- (100) orthorhombic intermetallic TaMo surface (No. 65), 8.1 Å thin film: DFT (PBE) average nearest-neighbor distance ⟨d_NN⟩ 2.673 Å, film thickness measured between the outermost atomic centers 6.282 Å, shortest interatomic contact 2.615 Å
- NiAg2Al3 (P4/mmm), (110) surface, 6.3 Å film: DFT (PBE) average nearest-neighbor distance ⟨d_NN⟩ 2.638 Å, film thickness measured between the outermost atomic centers 4.312 Å, shortest interatomic contact 2.410 Å
- rhombohedral In2Ga3As5 (indium gallium arsenide) (No. 160), (11-20) surface, 8.2 Å thin film: DFT (PBEsol) average nearest-neighbor distance ⟨d_NN⟩ 2.475 Å, film thickness measured between the outermost atomic centers 7.088 Å, shortest interatomic contact 2.426 Å
- zinc-blende InP (F-43m), (110) surface, 12.5 Å film: DFT (PBEsol) average nearest-neighbor distance ⟨d_NN⟩ 2.524 Å, film thickness measured between the outermost atomic centers 10.87 Å, shortest interatomic contact 2.509 Å
- (100) tetragonal dimanganese antimonide surface (No. 129), 9.7 Å thin film: DFT (PBEsol) (remark: not the ground state) average nearest-neighbor distance ⟨d_NN⟩ 2.506 Å, film thickness measured between the outermost atomic centers 7.868 Å, shortest interatomic contact 2.349 Å
- (10-11) α-quartz germanium oxide surface, 10.5 Å thin film: DFT (PBE) average nearest-neighbor distance ⟨d_NN⟩ 1.765 Å, film thickness measured between the outermost atomic centers 9.361 Å, shortest interatomic contact 1.671 Å
- (110) cubic cadmium(II) fluoride surface, 7.7 Å thin film: DFT (PBE) average nearest-neighbor distance ⟨d_NN⟩ 2.311 Å, film thickness measured between the outermost atomic centers 5.905 Å, shortest interatomic contact 2.278 Å
- (110) β-LiPb surface, 17.6 Å thin film: DFT (PBE) average nearest-neighbor distance ⟨d_NN⟩ 3.049 Å, film thickness measured between the outermost atomic centers 15.19 Å, shortest interatomic contact 3.016 Å